First-principles data

With HSE06+D3(BJ), we obtain for HfTiS<sub>2</sub>Se<sub>2</sub> (C2/m, No. 12) a theoretical max. energy gap near E<sub>F</sub> of 0.364 eV and a theoretical E<sub>gap</sub> (HOMO-LUMO) of 0.364 eV.
Calculations on a MnFe<sub>2</sub>Ge(110) slab (F-43m, No. 216) (7.9 Å thick layer) with LDA yield a net magnetization of 1.44 μ_B/atom.
Calculations on Cu<sub>2</sub>HgSiTeS<sub>3</sub> (Cm, No. 8) with HSE06 yield a formation energy referenced to the I-42m phases of Cu<sub>2</sub>HgSiTe<sub>4</sub> and Cu<sub>2</sub>HgSiS<sub>4</sub> of 29.77 meV atom⁻¹.
Calculations on MgPd<sub>2</sub>Ga (Fm-3m, No. 225) with PBEsol yield a mean density of states in a window of roughly ±0.2 eV centred on E<sub>F</sub> of 0.394 states/eV per atom and a Fermi-surface average of v<sub>F</sub> of 8.652 10⁵ m/s.
Calculations on a neutral Y<sub>Al</sub> center (5-fold site) in YAl<sub>6</sub> (P4/nbm, No. 125) (supercell size: 28 atoms, chemical potential limit: Al-rich) with vdW-DF-C09 (remark: doubtful: it includes the strain energy of another functional's geometry) yield an energy of formation of 1.18 eV.
With r2SCAN, we obtain for NbPd6Cu (P4/mmm) an a of 3.906 Å and a unit-cell edge length c of 7.733 Å.
Calculations on the (110) surface of Mg5PdCu4 (P4/mmm) (6.6 Å film) with PBEsol yield a surface energy σ of 1.14 J m-2.
With r2SCAN, we obtain for Y4Zr4BiSb3 (Amm2) a mean density of states in a window of roughly ±0.4 eV centred on E<sub>F</sub> of 0.898 states/eV per atom and a formation energy referenced to the I4/mmm phases of YZrSb and YZrBi of 1.192 meV atom⁻¹.
With PBEsol, we obtain for an Y<sub>3</sub>C(11-20) slab (R-3m, No. 166) (7.1 Å thick layer) a surface energy σ of 1.20 J m-2.
With r2SCAN, we obtain for a neutral Ta<sub>Pt</sub> center (site 4 of 4) in Ta<sub>2</sub>Pt<sub>9</sub>In (P4/mmm, No. 123) (24-atom supercell) an average outward relaxation of the first-neighbor shell around the defect of 0.001 Å and a maximum atomic displacement in the host lattice of 0.127 Å.
With r2SCAN, we obtain for a neutral Ga vacancy in ZrCuGa (Imm2) (24-atom cell) an average outward relaxation of the first-neighbor shell around the defect of -0.040 Å and a maximum atomic displacement in the host lattice of 0.186 Å.
With rev-vdW-DF2, we obtain for Ti<sub>5</sub>Se<sub>8</sub> (C2/m, No. 12) a mean density of states in a window of roughly ±0.4 eV centred on E<sub>F</sub> of 0.704 states/eV per atom.
Calculations on a Ta<sub>4</sub>Co<sub>5</sub>(100) slab (I4/mmm, No. 139) (12.0 Å thick layer) with r2SCAN yield a mean density of states in a window of roughly ±0.2 eV centred on E<sub>F</sub> of 0.918 states/eV per atom.
With HSE06, we obtain for a Sc<sub>Ti</sub> center in TiV<sub>5</sub> (C2/m, No. 12) (1/4 substitution) a mean density of states in a window of roughly ±0.4 eV centred on E<sub>F</sub> of 0.898 states/eV per atom.
With HSE06, we obtain for an ordered Sn<sub>0.25</sub>Si<sub>0.75</sub>(100) slab (Pmmn, No. 59) (10.1-Å-thick slab passivated with hydrogen) a theoretical band gap E<sub>g</sub> of 1.70 eV.
With HSE06+D3(BJ), we obtain for a neutral V<sub>Se</sub> center (site 5 of 6) in In<sub>2</sub>Ga<sub>2</sub>SSe<sub>3</sub> (P3m1, No. 156) (relative to the pure elements, supercell of 48 atoms) (remark: doubtful: it includes the strain energy of another functional's geometry) an energy of formation of 3.63 eV.